First-principles data

Within r2SCAN+U, Li4Co3Sn3Nb2O16 (Cm) is found to have a magnetic moment of 0.00 μB per atom.

Within DFT (r2SCAN), the Hg3BeSe4(001) surface (I-42m) is found to have a surface energy of 0.21 J/m².

tungsten sulfoselenide (P-3m1) was studied in HSE06, with r2SCAN's spin-orbit correction, where its calculated band gap in the photodiode equals 1.34 eV.

behierite (tantalum borate) was studied in Boltzmann equation in r2SCAN, where its share of the lattice thermal conductivity that is tunnelling between modes at 300 K by the Boltzmann equation in r2SCAN equals 1.00 %, its ratio of the best direction's lattice thermal conductivity to the worst's at 300 K by the Boltzmann equation in r2SCAN equals 1.20, its lattice thermal conductivity in its worst direction at 300 K by the Boltzmann equation in r2SCAN equals 43.12 W/(m K), its mean width of the phonons, as a share of their frequency, at 300 K by the Boltzmann equation in r2SCAN equals 0.65 %, its mean lattice thermal conductivity at 300 K by the Boltzmann equation in r2SCAN equals 46.04 W/(m K) and its mean lattice thermal conductivity in r2SCAN at 300 K in grains of 20 nm equals 9.02 W/(m K).